First-principles data

1. SiO2(101) (α-cristobalite, 4.9 single silanols/nm²), band of the C-C stretch of CH3 bonded to C (mixed with the Si-O stretch of O bonded to C and Si; O-C stretch of CH2 bonded to C and O; one mode per cell) at the reacting site after the step O-H* + SiMe3(OEt) → O-SiMe2(OEt)* + CH4, 1.6 nm² per periodic cell: DFT-PBEsol (remark: not checked against measurements; the product may have lower forms; rough, from few k-points) integrated IR absorption intensity per cell, summed over both in-plane polarisations 88 km/mol